[DFT (PBEsol)] KAuH3 (I4/mmm), substitutional Zn on the Au site (4-fold site), 1 in every 8 substituted: length of lattice vector a = 5.668 Å, cell length c = 8.170 Å, change in cell volume per atom = -1.382 %
[DFT (r2SCAN)] Ga3AlAs4 (Cm), substitutional Se on the As site (site 1 of 4), Se doping level: 6.25%: length of lattice vector a = 14.89 Å, cell parameter along the b axis = 4.017 Å, cell length c = 6.968 Å, average bond length at the dopant site (4 nearest neighbors) = 2.563 Å, change in cell volume per atom = 0.943 %
[DFT (r2SCAN)] La4CoBi2 (I4/mmm): length of lattice vector a = 5.013 Å, cell length c = 17.95 Å, density = 7.600 g/cm³, mean NN distance = 2.906 Å, shortest interatomic distance = 2.507 Å
[DFT (r2SCAN)] NbCoCuIn (F-43m): length of lattice vector a = 6.165 Å
[DFT (r2SCAN)] GeSi11 (C222), substitutional Ga on the Ge site, 1 in every 4 substituted: length of lattice vector a = 5.468 Å, cell parameter along the b axis = 16.38 Å, cell length c = 5.454 Å, average bond length at the dopant site (4 nearest neighbors) = 2.386 Å, change in cell volume per atom = 0.038 %
[DFT (r2SCAN)] SrRu2O6 (P-31m), substitutional P on the O site, 1 in every 18 substituted: length of lattice vector a = 5.314 Å, cell length c = 5.126 Å, average bond length at the dopant site (2 nearest neighbors) = 1.928 Å, change in cell volume per atom = 1.367 %
[DFT (r2SCAN)] Ir (P63/mmc): length of lattice vector a = 2.721 Å, cell length c = 8.880 Å, density = 22.43 g/cm³, mean NN distance = 2.720 Å, shortest interatomic distance = 2.720 Å; vs measured: Ir (cubic, Fm-3m): density 22.5 g/cm³
[DFT (r2SCAN)] Pt2Sn5 (R-3m): length of lattice vector a = 4.574 Å, cell length c = 27.55 Å, density = 9.815 g/cm³, mean NN distance = 2.796 Å, shortest interatomic distance = 2.750 Å
[DFT (r2SCAN)] Sn3Si5Ge8 (Pm), substitutional Al on the Si site (site 3 of 5), 1 in every 10 substituted: length of lattice vector a = 7.065 Å, cell parameter along the b axis = 4.065 Å, cell length c = 13.60 Å, average bond length at the dopant site (4 nearest neighbors) = 2.474 Å, change in cell volume per atom = 0.444 %
[DFT (r2SCAN)] cotunnite HfO2 (Pnma), substitutional Sn on the Hf site, 1 in every 8 substituted: length of lattice vector a = 5.545 Å, cell parameter along the b axis = 3.330 Å, cell length c = 6.472 Å, average bond length at the dopant site (9 nearest neighbors) = 2.303 Å, change in cell volume per atom = 0.502 %
[DFT (r2SCAN)] TiNbSi4 (C2/m): length of lattice vector a = 13.82 Å, cell parameter along the b axis = 3.529 Å, cell length c = 7.171 Å, density = 4.807 g/cm³, mean NN distance = 2.492 Å, cell angle beta (conventional cell) = 90.07 °
[DFT (r2SCAN)] GaAl5As3Sb3 (P3m1): length of lattice vector a = 4.193 Å, cell length c = 20.57 Å